Simulation summary

BaSc4Zn5 (P4/mmm) was studied in r²SCAN, where its ρλ figure of merit along the worst transport axis equals 36.8 ×10⁻¹⁶ Ω m².
Within r²SCAN, LaMg2Cu (Cmcm) is found to have a ρλ figure of merit along the worst transport axis of 23.2 ×10⁻¹⁶ Ω m².
Within r²SCAN, Rh5Ga2Ge (Pbam) is found to have a ρλ figure of merit along the worst transport axis of 33.2 ×10⁻¹⁶ Ω m².
NpSiH (Cmcm) was studied in r²SCAN, where its ρλ figure of merit along the worst transport axis equals 52.5 ×10⁻¹⁶ Ω m² and its current spin polarization equals 17 %.